First-principles data

RhCl(PF3)2* dissociation into RhCl(PF3)* and PF3* on O-precovered Rh(111) (5.1 O/nm²), surface cell area 1.57 nm² by rev-vdW-DF2 (remark: the barrier may be too high, as the path starts above the reactants' lowest state) → Rh-P bond length in the transition state (breaking bond) 3.11 Å, rigid-slab imaginary frequency at the first-order saddle point, given as a positive number 88 cm⁻¹, q_Bader(ads) at the TS -0.04 e, ZPE correction to the forward barrier -0.02 eV